{"formula": "SiN:H (Si-rich, amorphous, H content 13 at.%, model Si52N56H16)", "case": "reaction Si-H + H2 → Si-H + H2 of one molecule with one Si-H bond, at one 1.48 Å bond picked for a low product, with the attacked Si bonded to 2 H and 2 N, and the leaving H to 1 Si, at the transition state", "xc": "r2SCAN+rVV10", "remark": "the glass is a bond-switching model; other bonds change too", "imaginary wavenumber with the rest of the glass held still [cm-1]": 1275, "distance from the attacked Si to the leaving H [Å]": 1.75, "distance from the attacked Si to the molecule's attacking H [Å]": 1.79, "distance from the molecule's attacking H to the transferred H [Å]": 1.02, "distance from the leaving H to the transferred H [Å]": 1.07}